We ran r2SCAN+rVV10 on a surface W atom (bonded to 6 O; 1.7 Å below the surface's top heavy atom; one of 4 alike) of clean (001) face of WO3 in the monoclinic phase and found that its shortest bond length W-O is 1.69 Å and its longest bond length W-O is 2.33 Å.